Computed values

ZnWN2 in P63/mmc, (0001) surface | r²SCAN | E_surf 1.5 J/m^2
Zr2MoSi2(221) slab in P4/mbm | r²SCAN | E_surf 2.3 J/m^2
KNa3Ga4Te6(131) slab in C2/m | r²SCAN+rVV10 | E_surf 0.4 J/m^2
4H-BaRuO3(11-22) slab in P63/mmc | r²SCAN | E_surf 1.1 J/m^2
Sc4Sn3 in I-43d, (411) surface | PBEsol | E_surf 1.4 J/m^2
Pd12PtCu6(21-31) slab in R-3 | r²SCAN | E_surf 1.7 J/m^2
TiSn15H64(010) slab in P1 | r²SCAN+rVV10 | E_surf 0.1 J/m^2
Mg8Hg8Zn16OS31(010) slab in Cm | r²SCAN | E_surf 0.5 J/m^2
cubic antiperovskite Ca3BiN(211) slab | r²SCAN+rVV10 | E_surf 1.2 J/m^2
LaGe(010) slab in Pnma | r²SCAN | E_surf 0.8 J/m^2
Ba4BiAsO(001) slab in I4mm | r²SCAN+rVV10 | E_surf 0.5 J/m^2
orthorhombic PdGe(101) slab | r²SCAN | E_surf 1.2 J/m^2
HfGe2O6(110) slab in C2/c | r²SCAN | E_surf 0.9 J/m^2
Tl2HgSiTe4(100) slab in I-42m | r²SCAN+rVV10 | E_surf 0.3 J/m^2
Mg2ZnS3(010) slab in Cmc21 | r²SCAN+rVV10 | E_surf 0.7 J/m^2
Hf4Rh5Ir(010) slab in Cmmm | r²SCAN | E_surf 1.6 J/m^2
Y2NiIr3(11-23) slab in R-3m, no spin | r²SCAN | E_surf 2.0 J/m^2
MnGa2 in P4/mmm, (110) surface | r²SCAN | E_surf 1.2 J/m^2
Ti(100) slab in P4132 | r²SCAN (remark: perhaps lowered by a distortion) | E_surf 1.9 J/m^2; vs lab value: Ti (P63/mmc): mean surface energy 1.7 J/m²
Sc5Rh2Al4(001) slab in Pbam | r²SCAN | E_surf 1.7 J/m^2
Li2BaMg2Si2(01-12) slab in R-3m | r²SCAN+rVV10 | E_surf 0.8 J/m^2
Hf2Zr6N in P-3m1, (11-21) surface | r²SCAN | E_surf 2.0 J/m^2
Ta5Sb4(120) slab in I4/m | r²SCAN (remark: perhaps lowered by a distortion) | E_surf 1.0 J/m^2
BaCuTe2(111) slab in P4/nmm | r²SCAN+rVV10 | E_surf 0.4 J/m^2
YPdAg2(112) slab in I4/mmm | r²SCAN | E_surf 1.1 J/m^2
Nb7Ga24Pb(100) slab in P4/mmm | r²SCAN | E_surf 1.1 J/m^2
GaAlSe3(110) slab in Cc | r²SCAN | E_surf 0.5 J/m^2
Pb3Te4(11-23) slab in R-3m | r²SCAN+rVV10 | E_surf 0.3 J/m^2
Mg2NbN3 in Cmcm, (001) surface | r²SCAN+rVV10 | E_surf 1.1 J/m^2
SrCa7V8O16 in C2, (12-1) surface | r²SCAN (remark: may be polar) | E_surf 1.0 J/m^2
C15 GdRh2(331) slab | r²SCAN | E_surf 1.8 J/m^2
Zr3O in R32, (11-26) surface | LDA | E_surf 2.0 J/m^2